r2SCAN run on Pr4Mn2As5 [P-3m1] finished: mean Pr Bader volume = 21.5 Å3, mean Mn Bader volume = 15.0 Å3, mean As Bader volume = 32.6 Å3
r2SCAN run on Zr6ZnSn [Pm-3] finished: mean Zr Bader volume = 19.8 Å3, mean Zn Bader volume = 24.0 Å3, mean Sn Bader volume = 29.9 Å3
r2SCAN run on ErPt3 [Pm-3m] finished: DOS at the Fermi level = 0.72 per eV per atom
r2SCAN run on Ba3Pt2Sn4 [C2/m] finished: G-modulus = 16.7 GPa, Young modulus = 45.0 GPa, Poisson's coefficient ν = 0.35, density = 7.62 g/cc, K = 47.4 GPa, universal anisotropic index = 1.7
r2SCAN shifted to the HSE06 gap run on La3NdO4Se3 [Amm2] finished: na(589 nm) = 4.36, refractive index at 589 nm for light polarized along b = 2.39, refractive index nc at 589 nm = 2.32
r2SCAN run on Y2Au2Pb [P42/mnm] finished: absorptive part of the interband relative permittivity at 0.5 eV = 68, absorptive part of the interband relative permittivity at 0.75 eV = 61, absorptive part of the interband relative permittivity at 1 eV = 45, absorptive part of the interband relative permittivity at 1.25 eV = 36, absorptive part of the interband relative permittivity at 1.5 eV = 31, absorptive part of the interband relative permittivity at 2 eV = 23
r2SCAN run on Ba2Zn4InSi3 [P-4m2] finished: real permittivity ε′ at 633 nm = 8.5, Im(ε) at 633 nm = 19
r2SCAN run on Y6Au2S [P21/c] finished: DOS at the Fermi level = 0.77 per eV per atom
r2SCAN+U run on Y2CrVO8 [F222] finished: K0 = 138 GPa
HSE06 run on C9H14O3 [P-1] finished: computed smallest direct gap = 4.62 eV, computed Eg (with SOC) = 4.58 eV
r2SCAN run on CoRh3Pt12 [P4/mmm] finished: magnetisation μ0M = 0.43 T, spin polarisation P(EF) = -9 %
r2SCAN+rVV10 run on Sr2Pt [C2/m] finished: mean Sr Bader volume = 31.1 Å3, mean Pt Bader volume = 42.8 Å3
r2SCAN+rVV10 run on Rb2La2USe6 [C2/m] finished: rubidium 4p occupation number per atom = 6.0, occupied Rb 4p band center relative to the valence band maximum = -11.00 eV, lanthanum 5d occupation number per atom = 1.7, lanthanum 4f occupation number per atom = 0.2, occupied La 4f band center relative to the valence band maximum = -1.53 eV, uranium 6d occupation number per atom = 2.3
r2SCAN+rVV10 run on Rb2MnSc2Se6 [C2/m] finished: Curie point temperature = 23 K, mean-field transition temperature TMF = 48 K, Curie–Weiss θ = 48 K, magnon bandwidth W = 13 meV
r2SCAN + SOC run on CsZnGaAs2 [C2/m] finished: r2SCAN band gap with spin-orbit coupling = 0.56 eV
r2SCAN+rVV10 run on C10H10F2N6O6 [P21/c] finished: EFG Vzz (F) = 28.9 ×10²¹ V/m², EFG asymmetry parameter η at the F site = 0.09
r2SCAN run on Ca2Mg5Si8O22(OH)2 [C2/m] finished: mean Ca Bader volume = 11.7 Å3, mean Mg Bader volume = 4.5 Å3, mean H Bader volume = 3.1 Å3, mean Si Bader volume = 2.8 Å3, mean O Bader volume = 15.5 Å3
HSE06 run on AgCu(BF4)2 [P-3m1] finished: computed smallest direct gap = 3.35 eV, computed Eg (with SOC) = 3.29 eV
r2SCAN run on Mn4Pd5Ag [Pmmm] finished: nearest-neighbour Mn–Pd distance = 2.67 angstrom, nearest-neighbour Pd–Ag distance = 2.80 angstrom
r2SCAN run on La2Al3 [Cmce] finished: lanthanum 5d occupation number per atom = 2.2, band center ε_5d − EF of occupied La states = -1.55 eV, lanthanum 4f occupation number per atom = 0.1, band center ε_4f − EF of occupied La states = -1.11 eV, aluminum 3p occupation number per atom = 2.2, band center ε_3p − EF of occupied Al states = -2.26 eV
r2SCAN run on Sc4HfPt5 [P4/mmm] finished: enthalpy of formation = -1.25 eV/atom
r2SCAN+rVV10 run on K6BaBr8 [Fm-3m] finished: electron effective mass m* = 0.40 mₑ
r2SCAN run on V6PtIn [Pm-3] finished: plasma frequency = 2.13 eV, rms Fermi velocity ⟨v_F²⟩^(1/2) = 1.60 ×10⁵ m/s, figure of merit ρ0λ = 19.6 ×10⁻¹⁶ Ω m²
HSE06 run on RbAgCu2I4 [I222] finished: computed smallest direct gap = 3.88 eV, computed Eg (with SOC) = 3.40 eV, computed lowest direct bandgap including spin-orbit interaction = 3.72 eV
r2SCAN run on Rh2Al [Cmcm] finished: EFG Vzz (Al) = -0.93 ×10²¹ V/m², EFG asymmetry parameter η at the Al site = 0.88, magnitude of CQ(Al) = 3.31 MHz, frequency of the uppermost Al NQR line = 0.892 MHz
r2SCAN run on LiZnAlF6 [P-31c] finished: enthalpy of formation = -3.26 eV/atom
r2SCAN run on Y3Pt2Zn [P4/mmm] finished: unscreened free-electron (Drude) plasma energy = 4.75 eV, minimum Drude plasma frequency over polarization directions = 2.99 eV, energy of the lowest-lying plasmon = 10.81 eV, plasmonic quality factor −ε1/ε2 at 633 nm = 0.43, solar absorptance αs (opaque) = 40 %, light transmittance τv of a 10 nm layer = 43 %
r2SCAN run on scandium(III) sulfide [R-3c] finished: mean Sc Bader volume = 10.2 Å3, mean S Bader volume = 28.5 Å3
r2SCAN run on ordered Hf0.5Ti1.5CS [P3m1] finished: V/N = 13.1 Å^3/atom
r2SCAN+U run on Mn3Cr(PO4)6 [R3] finished: K/G = 1.38, speed of sound (longitudinal) = 6.76 km s⁻¹, vt = 4.11 km s⁻¹, Debye-averaged speed of sound = 4.54 km s⁻¹, Debye temperature = 592 K, amorphous limit of the lattice thermal conductivity = 1.6 W/m·K
r2SCAN run on sodium ditellurite [C2/c] finished: K0 = 34 GPa
r2SCAN run on Sc2WFe3 [P63/mmc] finished: maximum local spin magnetic moment μ_spin within a sphere = 2.27 μ_B